Calculated properties

We ran r2SCAN on Y$_{2}$Rh$_{3}$Sn$_{5}$ (Cmc2$_{1}$) and found that its density is 8.54 g/cc, its energy above the convex hull of competing phases is -21 meV/atom, its cohesive energy (E$_{coh}$) is 4.84 eV atom⁻¹ and its Fermi-level density of states is 0.40 per eV per atom.
When Cs$_{5}$Co$_{2}$O$_{7}$ (Cmce) is calculated with r²SCAN+U, the density is 4.48 g/cc and the energy above the convex hull of competing phases is 68 meV/atom.
We ran r2SCAN on Na$_{2}$Co$_{2}$Si$_{2}$O$_{7}$ (C2) and found that its density is 3.33 g/cc and its cohesive energy (E$_{coh}$) is 5.34 eV atom⁻¹.
When RhHg (Pm-3m) is calculated with r2SCAN, the density is 15.01 g/cc, the cohesive energy (E$_{coh}$) is 2.81 eV atom⁻¹ and the Fermi-level density of states is 0.854 per eV per atom.
When WPN$_{3}$ (C2/c) is calculated with r2SCAN, the density is 8.50 g/cc, the energy above the convex hull of competing phases is -16 meV/atom, the cohesive energy (E$_{coh}$) is 5.65 eV atom⁻¹ and the Fermi-level density of states is 0.05 per eV per atom.
We ran r2SCAN on BaSrYRuO$_{6}$ (F-43m) and found that its density is 5.95 g/cc, its energy above the convex hull of competing phases is 22 meV/atom and its cohesive energy (E$_{coh}$) is 5.85 eV atom⁻¹.
When Ti$_{2}$WN$_{3}$ (P-62m) is calculated with r2SCAN, the density is 9.09 g/cc, the cohesive energy (E$_{coh}$) is 6.59 eV atom⁻¹ and the Fermi-level density of states is 0.51 per eV per atom.
We ran PBE on Co$_{3}$CdN (Pm-3m) and found that its density is 8.87 g/cc, its energy above the convex hull of competing phases is 42 meV/atom, its cohesive energy (E$_{coh}$) is 4.18 eV atom⁻¹ and its Fermi-level density of states is 0.80 per eV per atom.
We ran PBE on Eu$_{4}$MnS$_{5}$ (I4/m) and found that its density is 5.81 g/cc, its energy above the convex hull of competing phases is 66 meV/atom, its cohesive energy (E$_{coh}$) is 4.50 eV atom⁻¹ and its Fermi-level density of states is 0.40 per eV per atom.
When RbZnGaF$_{6}$ (Imma) (spin-paired calculation) is calculated with r²SCAN+U, the density is 4.14 g/cc.
We ran vdW-DF-cx on TlSnIrBr$_{6}$ (R3) and found that its density is 6.40 g/cc and its energy above the convex hull of competing phases is 41 meV/atom.
When YRh$_{2}$Si$_{2}$ (I4/mmm) is calculated with r2SCAN, the density is 7.17 g/cc, the energy above the convex hull of competing phases is -101 meV/atom, the cohesive energy (E$_{coh}$) is 6.06 eV atom⁻¹ and the Fermi-level density of states is 0.44 per eV per atom.
In the lab, ScP (Fm-3m) shows a density of 3.364 g/cm³ (X-ray) and a cohesive energy of 1062 kJ/mol, or 5.503 eV per atom (heats of formation). When rocksalt scandium phosphide (Fm-3m) is calculated with r2SCAN, the density is 3.35 g/cc, the energy above the convex hull of competing phases is -267 meV/atom, the cohesive energy (E$_{coh}$) is 5.40 eV atom⁻¹ and the Fermi-level density of states is 0.10 per eV per atom.
When FeI$_{3}$ (iron(III) iodide) (P-31m) is calculated with r²SCAN+rVV10, the density is 5.22 g/cc and the cohesive energy (E$_{coh}$) is 2.60 eV atom⁻¹.
When Ir$_{3}$S$_{8}$ (R-3) is calculated with r2SCAN, the density is 7.53 g/cc, the energy above the convex hull of competing phases is -13 meV/atom and the cohesive energy (E$_{coh}$) is 4.53 eV atom⁻¹.
We ran r2SCAN on Zr$_{2}$Cu (Fddd) and found that its density is 7.14 g/cc, its energy above the convex hull of competing phases is 18 meV/atom, its cohesive energy (E$_{coh}$) is 5.20 eV atom⁻¹ and its Fermi-level density of states is 1.15 per eV per atom.
When TaCuTe3 (Pnma) is calculated with r²SCAN+D4, the density is 7.88 g/cc, the energy above the convex hull of competing phases is 16 meV/atom and the Fermi-level density of states is 0.14 per eV per atom.
We ran r²SCAN+U on Ni$_{9}$O$_{8}$F$_{2}$ (C2/m) and found that its density is 6.29 g/cc and its energy above the convex hull of competing phases is 34 meV/atom.
When UFe2Si2 (I4/mmm) is calculated with r2SCAN, the density is 8.63 g/cc, the energy above the convex hull of competing phases is -50 meV/atom, the cohesive energy (E$_{coh}$) is 5.25 eV atom⁻¹ and the Fermi-level density of states is 0.48 per eV per atom.
When K$_{2}$RuO$_{4}$ (potassium ruthenate) (Pnma) is calculated with r²SCAN+rVV10, the density is 3.34 g/cc, the energy above the convex hull of competing phases is 47 meV/atom and the cohesive energy (E$_{coh}$) is 4.34 eV atom⁻¹.
We ran r2SCAN on Ba2ScOsO6 (Fm-3m) and found that its density is 7.41 g/cc, its energy above the convex hull of competing phases is -119 meV/atom and its cohesive energy (E$_{coh}$) is 6.12 eV atom⁻¹.
When MoPO4 (Amm2) is calculated with PBE, the density is 4.69 g/cc, the energy above the convex hull of competing phases is 119 meV/atom and the cohesive energy (E$_{coh}$) is 5.57 eV atom⁻¹.
Experimentally, Ba(IO3)2 (C2/c) has a density of 5.23 g/cm³ (293 K). When Ba(IO$_{3}$)$_{2}$ (barium iodate) (C2/c) is calculated with PBE, the density is 4.55 g/cc, the energy above the convex hull of competing phases is -149 meV/atom and the cohesive energy (E$_{coh}$) is 3.63 eV atom⁻¹.
When MnVO$_{4}$ (Pc) is calculated with r²SCAN+U, the density is 4.66 g/cc.
When CeSi2 (body-centred tetragonal, I41/amd) is measured, the density is 5.31 g/cm³. We ran BEEF-vdW on CeSi$_{2}$ (cerium disilicide) (P6/mmm) and found that its density is 5.48 g/cc and its Fermi-level density of states is 1.18 per eV per atom.
When KRuO$_{2}$ (C2/m) is calculated with r²SCAN+rVV10, the density is 5.74 g/cc, the energy above the convex hull of competing phases is 26 meV/atom, the cohesive energy (E$_{coh}$) is 4.60 eV atom⁻¹ and the Fermi-level density of states is 0.28 per eV per atom.
When Co4O3(PO4)2 (P-1) is calculated with r²SCAN+U, the density is 4.70 g/cc and the energy above the convex hull of competing phases is 38 meV/atom.
Experimentally, Cs2Te (Pnma) has a density of 4.3 g/cm³ (pycnometric). We ran r²SCAN+rVV10 on Cs$_{2}$Te (cesium telluride) (Pnma) and found that its density is 4.49 g/cc, its energy above the convex hull of competing phases is -163 meV/atom and its cohesive energy (E$_{coh}$) is 2.61 eV atom⁻¹.
We ran r²SCAN+D4 on (Se$_{4}$S$_{4}$)(Cl$_{2}$)$_{4}$ (I4) and found that its density is 2.37 g/cc.
When Cs$_{3}$CoF$_{6}$ (C2/m) is calculated with r²SCAN+U, the density is 4.57 g/cc and the energy above the convex hull of competing phases is -12 meV/atom.
When CsCrVCl$_{6}$ (P3m1) is calculated with r²SCAN+U+rVV10, the density is 2.86 g/cc and the energy above the convex hull of competing phases is 37 meV/atom.
When Ti$_{2}$Cl (P-3m1) is calculated with rev-vdW-DF2, the density is 3.93 g/cc and the Fermi-level density of states is 0.80 per eV per atom.